With r2SCAN+rVV10, we obtain for the Ni-Ru-Al compound NiRu₆Al (space group P4/mmm, #123) a volume per atom of 13.1 Å³/atom.
Calculations on silver nickel oxide (AgNiO₂) (space group C2/c, #15) with PBEsol+DMFT yield a long-time d-shell moment in the paramagnet (maximum over sites) of 1.173 Bohr magnetons, a maximum equal-time d-shell moment of 1.547 Bohr magnetons and a mass enhancement m*/m of 4.574.